A Ga atom (bonded to 4 O; 2.02 Å from the defect) at an O vacancy (charge +2; the missing O was bonded to 2 Ga and 1 Zn; nearest metals Ga at 1.8 Å, Ga at 2.0 Å, Zn at 2.3 Å, Zn at 3.0 Å and Zn at 3.7 Å) in a-InGaZnO<sub>4</sub> at a low density of 5.24 g/cm³ was studied in LAK on r2SCAN geometries (remark: such values missed their lab check; a learned potential made the glass; includes a lasting rearrangement of the glass), where its NQCC C_Q for Ga-71 equals 23.1 MHz.